Simulation summary

TASK on r2SCAN geometries predicts that Zn2SnO4 (P4122) with Ce on 6.25% of the Sn sites (7.7×10²⁰ cm⁻³) (periodic array of neutral dopants, at the undoped r2SCAN lattice, no spin-orbit coupling) (remark: the same calculation in HSE06 missed its lab check; other states lie between the host-like edges) has a theoretical bandgap shift upon doping, measured between the host-like band edges of 0.096 eV.
HISS gives interstitial hydrogen in amorphous Ga2O3 (180-atom cell, configuration 5) (remark: a learned potential made the glass; the activation energy is too high, to judge by measurements) a long-range diffusion barrier relative to the most stable site, q = +1 of 1.43 eV.